DFT results

Crystal, Symmetry, experimental value, Method, Remark, Enthalpy of formation [eV/atom]
BaRuPb2O6, R-3, -, PBEsol, -, -1.4
Na4Br3I, Pm-3m, -, vdW-DF-cx, -, -1.8
HfZr2, P-62m, -, PET-OMat-S (machine-learned potential), -, 0.0
TaRh2Al, P4/mmm, -, HSE06, -, -1.0
Ga3Al3Te2SeS3, P31m, -, MACE-MPA-0+D3(BJ) (machine-learned potential), -, -0.6
Mo2Al, Cmcm, -, LDA, -, -0.1
Pb3Hg2S3Te2, R3m, -, vdW-DF, doubtful: it includes the strain energy of another functional's geometry, -0.4
Hg2Zn3S2Te3, R3m, -, optB88-vdW, -, -0.4
K2CN2, C2/m, -, MACE-MPA-0 (machine-learned potential), -, -0.6
MgGa, Cmcm, "MgGa (I41/a): formation enthalpy = -26 kJ/mol, or -0.13474 eV/atom (referred to solid Mg and solid Ga)", MS0, -, -0.2
spinel Ge3N4, -, Ge3N4 (phase not stated): formation enthalpy = -15.7 kcal/mol (298 K), r2SCAN+SOC, -, -0.1
Zr2SiGe, Pmn2_1, -, PBEsol, -, -1.0